DFT results

intermetallic Pd₂Au(001) slab (No. 15), thickness t = 11.6 Å / r2SCAN / density of states within about 0.2 eV of the Fermi level: 1.661 states/eV per atom
intermetallic ScTi₄Ir₅(110) slab (No. 123), thickness t = 4.2 Å / HSE06 (remark: doubtful: it includes the strain energy of another functional's geometry) / surface energy: 2.25 J/m2
P4N6O (Pnnm), Ge substituting for P (next to 4 N), 1 in 16 / MACE-MPA-0 (machine-learned potential) / substitution energy: 2.07 eV
intermetallic Ag₇Al(100) slab (No. 139), thickness t = 10.1 Å / r2SCAN+SOC / work function: 4.25 eV
Na₂PdCl₆ (sodium palladium chloride) (No. 148) / PBEsol (remark: doubtful: it includes the strain energy of another functional's geometry) / formation energy: -1.10 eV/atom
TaW3Mo4Ru4Pt4 (Immm) / SevenNet-0 (machine-learned potential) / transverse speed of sound in a polycrystal: 1.801 km/s / elastic Debye temperature: 244.2 K
intermetallic Ti₄AuGa₃ (No. 123) / r2SCAN / lattice constant a: 2.822 Å / lattice constant c: 15.82 Å / density: 7.875 g/cm³ / mean distance to the nearest neighbour: 2.786 Å / mean distance from Au to its 12 nearest neighbours: 2.855 Å
K₂Zn₃O₄ (potassium zinc oxide) (No. 15), nitrogen dopant on an oxygen site (N_O) (site 1 of 2), 1 out of 16 / r2SCAN+D3(BJ)-ATM / calculated widest gap near the Fermi level: 0.952 eV / calculated gap between filled and empty levels: 0.821 eV
Cs₂SrPb₂Se₄ (cesium strontium lead selenide) (No. 12) / r2SCAN / calculated smallest direct gap: 1.462 eV
PbN₃Br (No. 11) / r2SCAN / shear modulus (Hill average): 18.49 GPa / Young's modulus (Hill average): 48.44 GPa / Poisson's ratio (Hill average): 0.310 / longitudinal speed of sound in a polycrystal: 3.355 km/s / transverse speed of sound in a polycrystal: 1.761 km/s / elastic Debye temperature: 222.4 K
Sc2IrCo (P4/mmm), neutral Sc vacancy, 32-atom cell / PBEsol / density of states within about 0.4 eV of the Fermi level: 0.500 states/eV per atom / largest spin moment on one atom: 0.000 μB
K₂CsI₂Br (No. 65) / HSEsol / volume: 46.1 Å³/atom